Simulation summary

Formula; System; Theory; Equilibrium length of the product's new Ge-F bond [angstrom]; Equilibrium length of the product's new Ge-H bond [angstrom]
Ge(100)-(2×1), with one OH and one H on each dimer, and every OH on the same side of the row; etch step (*Ge)2(*GeH)Ge(OH) + HF(g) → (*Ge)2GeF(OH) + *GeH2 (HF breaking the Ge-Ge dimer bond), at the Ge that starts bonded to O at 1.80, Ge at 2.44, Ge at 2.45 and Ge at 2.51 Å, whose 2.51 Å bond breaks, 1.28 nm² cell; r²SCAN+rVV10; 1.77; 1.52